First-principles data

theta-Al2O3 [C2/m], Hf on Al's site next to Mg on Al's site, charge -1, spin 1/2, on the Al site with 6 O at a mean 1.93 Å and the Al site with 6 O at a mean 1.93 Å, about C1 symmetry, nucleus: Hf with 6 O at 2.05 to 2.26 Å, part of the defect and with the most spin
functional: PBEsol on HSE06 geometries
remark: hardly checked against measurements for such a metal; the orbital term is left out, and may be large; the isotropic part lacks core polarization
Hf-177 isotropic HFCC: 220 MHz
axial part (A∥ − A$_{iso}$)/2 of the ¹⁷⁷Hf hyperfine tensor: -10.1 MHz